Computed values

| formula | system | method | remark | isotropic part of the nitrogen-14 hyperfine tensor [MHz] | ¹⁴N anisotropic hyperfine constant b (A∥ = a + 2b) [MHz] |
|---|---|---|---|---|---|
| aluminum nitride | zinc substituting for aluminum paired with hafnium substituting for aluminum (ZnAl–HfAl), charge -1, spin 1/2, about Cs symmetry, nucleus: N with 3 Al at 1.87 to 1.89 Å and 1 Hf at 2.13 Å, 2.13 Å from the atom with the most spin | DD-PBE0 on HSE06 geometries | rough, as it's sensitive to the k-mesh | 5.89 | 1.30 |